CsK2Au2 [Cmc21], (100) surface, 5.1 Å film by PBEsol => electronic DOS in a window of about ±0.2 eV centered on the Fermi energy 0.663 states/eV per atom
Ta₂MgO₆ [P4₂/mnm], Mo dopant on a Mg site, 1 in every 4 substituted by r2SCAN+rVV10 => total spin moment per cell 2 μB
Pb₂Pd₃Te₂ [Pmmn] by r2SCAN+rVV10 => electronic DOS in a window of about ±0.4 eV centered on the Fermi energy 0.310 states/eV per atom
CsCl-type FeSi (110), d_slab = 17.4 Å by HSE06 => electronic DOS in a window of about ±0.2 eV centered on the Fermi energy 0.172 states/eV per atom
ZnBeTe₂ [Cm] by r2SCAN => calculated band gap 2.21 eV
GeSiN₂O [Cc] by PBEsol => median optical transition energy 9.554 eV
AlGa₂Sr [Pnma] by WC => electronic DOS in a window of about ±0.4 eV centered on the Fermi energy 0.326 states/eV per atom
Ru2Co2Cu4Al7Cd [I4mm], close pair by PBEsol (remark: doubtful: the reference from which the result counts may be unsound) => E_int of the pair (< 0 for attraction) -1.073 eV
GaB₄As₅ (100) [Imm2], d_slab = 6.9 Å by LAK => calculated band gap 0.89 eV
Heusler FeCo2Ge [Fm-3m], Pd substituting for Fe, 1 in 8 by PBEsol+DMFT => largest screened d-shell local moment in the paramagnetic phase 2.582 μB, largest instantaneous d-shell moment m_inst 2.768 μB
Cu₄Co, slab cut parallel to the (0001) plane, thickness ≈ 10 Å, indexed as {111} in the underlying cubic cell, Fe substituted for the outermost Cu by rVV10+SOC => electronic DOS in a window of about ±0.2 eV centered on the Fermi energy 1.068 states/eV per atom, largest atomic spin magnetic moment 2.393 μB, maximum absolute m_orb over all atomic sites 0.096 μB
Zr₂Hf₃S₆Te₄ [Cm] by rVV10 => V/N 26.7 A^3/atom
Y3Pt2Au3 [P31m], neutral Pt-on-Au antisite, 24-atom cell by r2SCAN => average nearest-neighbor outward relaxation at the defect site -0.027 angstrom, largest atomic shift in the host crystal 0.108 angstrom
Ta₂SrBa₃O₉ [P-3m1], Ni dopant on a Ta site, 1 in every 4 substituted by HSE06 (remark: doubtful: it includes the strain energy of another functional's geometry) => substitutional energy 11.18 eV
Pb₃SSeTe (100) [C2/m], d_slab = 19.5 Å by PBEsol => IP 4.43 eV
Pt₄BaB₄ (001) [I4/m], d_slab = 7.0 Å by HSE06 => calculated band gap 0.00 eV
ordered Sr₀.₂₅Ca₀.₇₅Pt₂ [Cm], La dopant on a Ca site (next to 1 Ca, 12 Pt and 3 Sr), 1 in every 9 substituted by HSE06 => substitutional energy -0.69 eV
CoGeTe (001) [Pbca], d_slab = 16.5 Å by HISS+SOC => calculated lowest direct bandgap 1.169 eV; vs lab value: bulk CoGeTe (orthorhombic, Pbca): band gap = 0.6 eV (approximate)
ZnCoTi₂ (110) [P4/mmm], d_slab = 10.6 Å by r2SCAN => net magnetic moment μ 0.21 μ_B/atom
CrMoWC₃ [Amm2] by SevenNet-l3i5 (machine-learned potential) => VRH shear modulus G 117.7 GPa, modulus of elasticity (Hill average) 319.7 GPa, Voigt-Reuss-Hill Poisson ratio ν_VRH 0.358, speed of sound (longitudinal, polycrystalline) 7.197 km/s, transverse elastic wave velocity in the polycrystal 3.381 km/s, Debye temperature from elastic constants 527.8 K
Al₃Au₈ [R-3c] by PBEsol => formation energy -0.31 eV/atom
InZnNO (010) [Pmc2₁], d_slab = 11.6 Å by HSE06 => nearest-neighbor distance averaged over all atoms 1.975 angstrom, film thickness t from the outermost nuclear positions 10.12 angstrom, smallest interatomic separation 1.861 angstrom
NiCo₂, slab cut parallel to the (001) plane, thickness ≈ 10 Å, indexed as {100} in the underlying cubic cell by PBEsol => net magnetic moment μ 1.37 μ_B/atom
Sc4Sb3Te [Cmmm] by PBEsol => V/N 24.5 A^3/atom